At the r²SCAN level, ZrFe3Co3Ga6 (P-1) shows an equilibrium crystal shape (ECS) elongation of 1.01, a flatness of the equilibrium crystal habit of 1.03, an area-weighted mean surface energy from the Wulff construction of 1.75 J/m², an E_form (5 nm NP) of -0.096 eV/atom and a sphericity of the Wulff shape of 0.95.
At the PBE0, of the electrons alone, at long wavelengths level, B16Ca7O48PbZr8 (R-3) shows a refractive index of 1.788 and a double refraction of 0.119.
According to r²SCAN, B2ReTa2 (P4/mbm) has a net magnetic moment μ of 0.0 μB/atom.
At the r²SCAN+rVV10 level, the (0001) surface of Y2S3 (R-3m) shows an E_vac − E_VBM of 7.4 eV.
According to r²SCAN, a (010) slab of AgCd2InS4 (Cm) has a surface energy σ of 0.4 J/m².
According to the study of adsorption in HSE06+D4 (starting from r²SCAN's structures), the (010) surface of BaNi3As2 (C2/m) has an E_ads of CO (HSE06+D4) of -2.058 eV.
According to evGW0, defect chalcopyrite HgIn2Te4 has a calculated band-gap energy of 1.5 eV. Experimentally, it has a band gap of 0.86 eV (defect chalcopyrite (uncertain), 298 K).
According to r²SCAN+D4, a (001) slab of AgBi2F12 (P-1) has an E_vac − E_VBM of 9.9 eV.